{"compound": "Ta3NbC4", "space_group": "R-3m", "method": "PET-MAD-S 1.6 (machine-learned potential)", "compression modulus [GPa]": 244}
{"compound": "Ga4Al3As7", "space_group": "R3m", "system": "R3m order with 14% unlike pairs", "method": "PET-MAD-S 1.6+D3(BJ) (machine-learned potential)", "compression modulus [GPa]": 68}
{"compound": "GeSSe", "space_group": "P3m1", "method": "LDA", "compression modulus [GPa]": 43}
{"compound": "Al3AsSb2", "space_group": "Imm2", "method": "PBEsol", "compression modulus [GPa]": 59}